{"compound": "Ca2AsI(10-14)/cubic GaN(100) heterojunction", "method": "r²SCAN+rVV10 with HSE06 band edges", "valence band discontinuity ΔEv (positive if higher in Ca2AsI) [eV]": 1.64, "conduction band discontinuity ΔEc (positive if higher in Ca2AsI) [eV]": 0.744}
{"compound": "I-42d CuBS2(103) on Cmc21 Al4CO4(110)", "method": "r²SCAN+rVV10 with HSE06 band edges", "valence band discontinuity ΔEv (positive if higher in CuBS2) [eV]": 1.68, "conduction band discontinuity ΔEc (positive if higher in CuBS2) [eV]": -0.790}